DFT (r2SCAN) gives manganese cobalt nickel germanide (MnCoNiGe) (F-43m) a density of 8.43 g/cm³, a cohesive energy of 4.41 eV/atom and a states at Fermi level of 0.25 per eV per atom.
r²SCAN0 predicts that elpasolite Cs<sub>2</sub>NaErF<sub>6</sub> (remark: 4f levels left out) has a theoretical least direct gap of 10.66 eV.